Computed values

We ran GGA-PBEsol on monoclinic BaSO3 in P21/m, No. 11 and found that its mass per unit volume is 4.537 g/cm3, its average nearest-neighbor distance ⟨d_NN⟩ is 1.785 angstrom, its unit cell dimension a is 4.616 angstrom, its length of lattice vector b is 5.456 angstrom, its lattice parameter c is 6.574 angstrom and its ∠(a, c) of the conventional cell is 106.0 degrees. When BaSO3 (P21/m) is measured, the density is 4.44 g/cm³ (monoclinic, 298 K).

When Au is calculated with GGA-PBEsol, the mass per unit volume is 19.21 g/cm3, the average nearest-neighbor distance ⟨d_NN⟩ is 2.888 angstrom, the unit cell dimension a is 4.084 angstrom and the mean bond length between the Au site and its 12 nearest neighbours is 2.888 angstrom. In experiments on it, the density is 19.3 g/cm³ (pure) and a = 4.08 Å (fcc).

When orthorhombic MgGePb2N4 in Fmm2, No. 42 is calculated with GGA-PBEsol, the mass per unit volume is 7.618 g/cm3 and the average nearest-neighbor distance ⟨d_NN⟩ is 2.032 angstrom.

When Au2In in P63/mmc is calculated with GGA-PBE, the mass per unit volume is 14.29 g/cm3, the average nearest-neighbor distance ⟨d_NN⟩ is 2.834 angstrom, the unit cell dimension a is 4.859 angstrom, the lattice parameter c is 5.782 angstrom and the mean distance between the Au site and its first-shell neighbors is 3.071 angstrom.

We ran GGA-PBEsol on wurtzite MnN and found that its mass per unit volume is 6.023 g/cm3, its average nearest-neighbor distance ⟨d_NN⟩ is 1.834 angstrom, its unit cell dimension a is 2.908 angstrom, its lattice parameter c is 5.189 angstrom and its shortest Mn nearest-neighbor distance is 1.834 angstrom.

We ran r²SCAN on LaAu2 in Imma and found that its mass per unit volume is 12.21 g/cm3, its average nearest-neighbor distance ⟨d_NN⟩ is 2.931 angstrom, its unit cell dimension a is 4.734 angstrom, its length of lattice vector b is 7.383 angstrom, its lattice parameter c is 8.292 angstrom and its mean bond length between the Au site and its 4 nearest neighbours is 2.887 angstrom.

When spinel NiIn2S4 is calculated with GGA-PBEsol (remark: not the ground state), the mass per unit volume is 4.959 g/cm3, the average nearest-neighbor distance ⟨d_NN⟩ is 2.329 angstrom, the unit cell dimension a is 10.37 angstrom and the mean bond length between the Ni site and its 4 nearest neighbours is 2.217 angstrom. When it is measured, the density is 4.8 g/cm³ (inverse spinel) and a = 10.464 Å (spinel).

When tetragonal ordered AlP0.5Sb0.5 in P-4m2, No. 115 is calculated with GGA-PBEsol, the mass per unit volume is 3.493 g/cm3, the average nearest-neighbor distance ⟨d_NN⟩ is 2.473 angstrom, the unit cell dimension a is 4.109 angstrom, the lattice parameter c is 5.819 angstrom and the mean bond length between the Al site and its 4 nearest neighbours is 2.521 angstrom.